Simulation summary

compound, space group, case, functional, remark, formation enthalpy [eV/atom], lab value
PdZrWS₆, Cm, -, PET-MAD-S 1.6 (machine-learned potential), doubtful: it includes the strain energy of another functional's geometry, -0.9, -
YScCl2, P2/m, "sheet, 1 layer", MACE-MPA-0 (machine-learned potential), doubtful: it includes the strain energy of another functional's geometry, -1.5, -
Pd2GeSi, Cm, -, GGA-PBEsol, doubtful: it includes the strain energy of another functional's geometry, -0.6, -
La₂GaAl₂As, Imm2, -, GGA-PBE, doubtful: it includes the strain energy of another functional's geometry, -0.7, -
SrFe₂As₂, I4/mmm, -, GGA-PBEsol, doubtful: it includes the strain energy of another functional's geometry, -0.6, -
MgY₂Sb₂, P4/mbm, -, PET-MAD-S 1.6 (machine-learned potential), -, -0.9, -
ZrTi3O8, Cmmm, -, revPBE, doubtful: it includes the strain energy of another functional's geometry, -2.9, -
WVS₄, Pmmn, -, rev-vdW-DF2, -, -1.0, -
GeS₂, Fdd2, -, r²SCAN, doubtful: it includes the strain energy of another functional's geometry, -0.4, GeS2 (phase not stated): formation enthalpy = -125.4 kJ/mol (298 K)
BeGeAsP, Pm, -, AM05, doubtful: it includes the strain energy of another functional's geometry, -0.1, -
In₃NPAs, P3m1, -, SevenNet-0 (machine-learned potential), -, 0.0, -
NbWSe₂Te₂, P6̄m2, -, PBE+rVV10L, doubtful: it includes the strain energy of another functional's geometry, -0.4, -
TiAsCl, P3m1, -, PET-MAD-S 1.6+D3(BJ) (machine-learned potential), -, -1.1, -
ordered Si₀.₈₇₅Ge₀.₁₂₅, R3, -, GGA-PBE, -, 0.2, -
Hf₃TiSi₂C₆, P31m, -, AM05, doubtful: it includes the strain energy of another functional's geometry, -0.2, -
Sb₂Te₃, Pnma, -, PBE+D3(BJ), -, -0.1, "Sb2Te3 (R-3m): formation enthalpy = -56.49 kJ/mol (273 K, metal solution calorimetry)"
W₂Mo₂S₇Se, P3m1, -, SevenNet-0+D3(BJ) (machine-learned potential), -, -1.0, -
CoFe, Pm3̄m, -, MACE-MPA-0 (machine-learned potential), -, -0.1, -
Al₃AsPSb, C222₁, -, r²SCAN, -, -0.5, -
TiMoN₂, P3̄m1, -, GGA-PBEsol, -, -1.2, -
Al₅GaN₆, P31m, -, WC, -, -1.5, -
Cs₂AgTaS₄, Fddd, -, GGA-PBE, doubtful: it includes the strain energy of another functional's geometry, -1.1, -
Nb₃Se₂S₄, P1, -, r²SCAN, doubtful: it includes the strain energy of another functional's geometry, -1.1, -
ordered Sn₀.₃₇₅Si₀.₆₂₅, R3, -, optB86b-vdW, doubtful: it includes the strain energy of another functional's geometry, 0.3, -